RPBE on r2SCAN geometries predicts that La on Au's site in AuAl2 (Fm-3m) (rich limits set by the pure elements or spontaneous vacancies, ignoring other compounds) (remark: not checked against measurements) has a heat of solution of bulk lanthanum at the Au-rich limit of 3.39 eV and a heat of solution of bulk lanthanum at the Al-rich limit of 2.14 eV.